Q: What does GGA-PBEsol give for Ba₃TaSn₂O₉ (P2/m) (remark: doubtful: the average over energy may be far from the value at the Fermi level itself, and can even change the other way)?
A: The near-Fermi-level density of states (DOS, window half-width ≈ 0.4 eV) is 0.115 states/eV per atom.

Q: What does HSE06 give for the (10-10) facet of Mg₅Bi (R32) (4.8 Å film)?
A: The calculated energy gap is 0.00 eV.

Q: What does PBEsol+DMFT give for YNiZnSi2 (I-4m2)?
A: The calculated energy gap is 0.00 eV.

Q: What does GGA-PBEsol give for Ta substituting for U in Cs2UBr6 (Fm-3m) (1 in 4) (remark: doubtful)?
A: The total magnetic moment per cell is 7 μB.